Crystal; Symmetry; Method; Result
PuHI2; R3m; r2SCAN+rVV10; "average Pu Bader charge 1.71 e; average H Bader charge -0.58 e; average I Bader charge -0.56 e"
La3SiTe2; Immm; r2SCAN+rVV10; "average La Bader charge 1.55 e; average Si Bader charge -1.93 e; average Te Bader charge -1.36 e"
Li2MnZrS4; P2/m; r²SCAN; "average Li Bader charge 0.91 e; average Mn Bader charge 1.29 e; average Zr Bader charge 2.21 e; average S Bader charge -1.33 e"
BaVF5; C2/c; r2SCAN+U; "average Ba Bader charge 1.76 e; average V Bader charge 2.13 e; average F Bader charge -0.78 e"
Ni(O2)Cl; P-1; r2SCAN+U+rVV10; "average Ni Bader charge 1.26 e; average Cl Bader charge -0.56 e; average O Bader charge -0.35 e"
LaSeS; I4/mmm; r²SCAN; "average La Bader charge 1.89 e; average Se Bader charge -0.60 e; average S Bader charge -1.29 e"
Cs2Mn3Se4; Ibam; r2SCAN+rVV10; "average Cs Bader charge 0.79 e; average Mn Bader charge 1.04 e; average Se Bader charge -1.18 e"
Mg8Rh2Pt; C2/m; r²SCAN; "average Mg Bader charge 1.48 e; average Rh Bader charge -3.89 e; average Pt Bader charge -4.04 e"
Cu3Au2Al2; C2/m; r²SCAN; "average Cu Bader charge -0.05 e; average Au Bader charge -1.67 e; average Al Bader charge 1.74 e"
Ti6MnAl2; P-62m; r²SCAN; "average Ti Bader charge 0.85 e; average Mn Bader charge -2.15 e; average Al Bader charge -1.48 e"
NaH3; C2/m; r2SCAN+rVV10; "average Na Bader charge 0.84 e; average H Bader charge -0.28 e"
BaPb2As2; R-3m; r2SCAN+rVV10; "average Ba Bader charge 1.29 e; average Pb Bader charge 0.47 e; average As Bader charge -1.11 e"
YCoZn; Pnma; r²SCAN; "average Y Bader charge 1.53 e; average Co Bader charge -1.03 e; average Zn Bader charge -0.50 e"
CsAlH5As3O12; Cc; r²SCAN; "average Cs Bader charge 0.92 e; average Al Bader charge 2.61 e; average H Bader charge 0.65 e; average As Bader charge 2.85 e; average O Bader charge -1.28 e"
TaFeB3; Cmcm; r²SCAN; "average Ta Bader charge 1.59 e; average Fe Bader charge 0.48 e; average B Bader charge -0.69 e"
β-lithium sodium sulfate; -; r²SCAN; "average Na Bader charge 0.91 e; average Li Bader charge 0.91 e; average S Bader charge 4.09 e; average O Bader charge -1.48 e"
YCuAgAl; F-43m; r²SCAN; "average Y Bader charge 1.61 e; average Cu Bader charge -0.85 e; average Ag Bader charge -1.12 e; average Al Bader charge 0.37 e"
La4AsP2Te; P2/m; r2SCAN+rVV10; "average La Bader charge 1.65 e; average As Bader charge -1.71 e; average P Bader charge -1.79 e; average Te Bader charge -1.31 e"
MgV4Ir5; P4/mmm; r²SCAN; "average Mg Bader charge 1.59 e; average V Bader charge 1.26 e; average Ir Bader charge -1.33 e"
YGaBr; P-3m1; r2SCAN+rVV10; "average Y Bader charge 1.76 e; average Ga Bader charge -0.99 e; average Br Bader charge -0.77 e"
Ca2Cu6Ge5; I4/mmm; r²SCAN; "average Ca Bader charge 1.40 e; average Cu Bader charge -0.07 e; average Ge Bader charge -0.48 e"
La3Hf; I4/mmm; r²SCAN; "average La Bader charge 0.34 e; average Hf Bader charge -1.01 e"
Sc4PdAu2Zn; R-3m; r²SCAN; "average Sc Bader charge 1.60 e; average Pd Bader charge -1.61 e; average Au Bader charge -1.96 e; average Zn Bader charge -0.87 e"
Sm3AuO6; P-1; r²SCAN; "average Sm Bader charge 2.19 e; average Au Bader charge 1.10 e; average O Bader charge -1.28 e"
La2SiO4(CN2); P21/c; r²SCAN; "average La Bader charge 2.23 e; average Si Bader charge 3.30 e; average C Bader charge 1.73 e; average O Bader charge -1.57 e; average N Bader charge -1.60 e"
LaRuIn5; P4/mmm; r²SCAN; "average La Bader charge 1.25 e; average Ru Bader charge -0.90 e; average In Bader charge -0.07 e"
Fr2SeBr4; I4/mmm; r2SCAN+rVV10; "average Fr Bader charge 0.86 e; average Se Bader charge 0.36 e; average Br Bader charge -0.52 e"
Co6Zn2CN; P4/mmm; r²SCAN; "average Co Bader charge 0.33 e; average Zn Bader charge 0.28 e; average C Bader charge -1.19 e; average N Bader charge -1.37 e"
Nd3Ti4O12; Pnma; r2SCAN+U; "average Nd Bader charge 2.23 e; average Ti Bader charge 2.28 e; average O Bader charge -1.32 e"
La2YCuTe5; Cmc21; r2SCAN+rVV10; "average La Bader charge 1.72 e; average Y Bader charge 1.79 e; average Cu Bader charge 0.12 e; average Te Bader charge -1.07 e"
Sr3CuZn3; C2/m; r²SCAN; "average Sr Bader charge 1.25 e; average Cu Bader charge -0.83 e; average Zn Bader charge -0.97 e"
Tl2HgF4; Cmmm; r²SCAN; "average Tl Bader charge 0.87 e; average Hg Bader charge 1.27 e; average F Bader charge -0.75 e"